Computed values

crystal  symmetry  case  method  remark  result
VO(PO4)  P4/n  at 300 K  r2SCAN+rVV10  -  median group velocity vg of the heat carriers in the most thermally resistive direction 1.9 km s⁻¹; median lifetime of phonons carrying heat along the worst-conducting direction 13 ps
CaBiO₃  R3  600 K  r2SCAN  -  frequency at which the normalised accumulated lattice thermal conductivity for 100 nm crystallites reaches 50% 52 cm-1; frequency at which the normalised accumulated lattice thermal conductivity for 100 nm crystallites reaches 90% 181 cm-1
Nb₂O₃  R3̄  hole carriers  r2SCAN + spin-orbit coupling  The undoped crystal's own electrons and holes change the coefficient by 10 μV/K or more up to 10¹⁸ per cm³ at 300 K, up to 10²⁰ at 600 K and up to 10²⁰ at 900 K, and the second set's often at heavier doping and lower temperature too. Those values hang on the gap, and on giving electrons and holes the same relaxation time. r2SCAN usually makes a gap too narrow. HSE06 gives these bands a gap of 0.49 eV  S (600 K, doping 1e+18 cm⁻³) 181 uV/K; S (600 K, doping 1e+19 cm⁻³) 187 uV/K; S (600 K, doping 1e+20 cm⁻³) 177 uV/K; S (600 K, doping 1e+21 cm⁻³) 55 uV/K
BaGe₄O₉  P321  -  r2SCAN  -  percentage lattice strain Δa/a at 1% volume dilatation 0.36; percentage change in lattice constant c for a volume change of 1% 0.28
orthorhombic TbCoO₃  -  600 K  r2SCAN+U  -  phononic part of the thermal conductivity 4.6 W/(m·K); κL (isotopically pure) 4.6 W/(m·K); lattice thermal conductivity including grain-boundary scattering (100 nm grains) 3.5 W/(m·K); phonon thermal diffusivity 1.2 mm²/s; isochoric heat capacity Cv 3.71 MJ/(m³ K); Cv-weighted anharmonic phonon linewidth as % of frequency 3.2
AgVAsO6  C2/c  -  r2SCAN  -  square root of the a-axis mean-square displacement of Ag at 298 K 0.076 Å; rms displacement of Ag along the b axis at 298 K 0.090 Å; Ag c-axis RMS displacement at 298 K 0.076 Å; square root of the a-axis mean-square displacement of V at 298 K 0.067 Å; rms displacement of V along the b axis at 298 K 0.069 Å; V c-axis RMS displacement at 298 K 0.109 Å
filled skutterudite CeFe₄P₁₂  Im3̄  -  r2SCAN + spin-orbit coupling  The undoped crystal's own electrons and holes change the coefficient by 10 μV/K or more up to 10¹⁹ per cm³ at 600 K and up to 10²⁰ at 900 K, and the second set's often at heavier doping and lower temperature too. Those values hang on the gap, and on giving electrons and holes the same relaxation time. r2SCAN usually makes a gap too narrow  thermopower S (undoped, T = 300 K) 781 uV/K; thermopower S (undoped, T = 600 K) 427 uV/K; thermopower S (undoped, T = 900 K) 310 uV/K
CmCl₃  P6₃/m  600 K  r2SCAN  -  cubic-to-harmonic force ratio in percent at classical thermal displacements 23; percent of heat-carrying phonon scattering due to four-phonon processes 11; percent of lattice heat conduction due to interband phonon tunneling 22
NiSn(BO₃)₂  R3̄  -  r2SCAN+U  without LO-TO splitting  maximum zone-center phonon frequency (no LO-TO splitting) 1248 cm-1
Ag₂MgSiSe₄  I4̄2m  hole carriers  HSE06 + spin-orbit coupling  -  peak τ-scaled power factor σS²/τ at 300 K 15 ×10¹⁰ W/(m K² s); peak τ-scaled power factor σS²/τ at 600 K 34 ×10¹⁰ W/(m K² s); peak τ-scaled power factor σS²/τ at 900 K 46 ×10¹⁰ W/(m K² s)
ZnP  P1̄  600 K  r2SCAN  -  κ-weighted median phonon group velocity for transport along the most conductive direction 2.4 km s⁻¹; median τ of heat-carrying phonons along the κ_max direction 6.5 ps
Na₂GdCl₅  Pnma  -  r2SCAN  without LO-TO splitting  maximum zone-center phonon frequency (no LO-TO splitting) 274 cm-1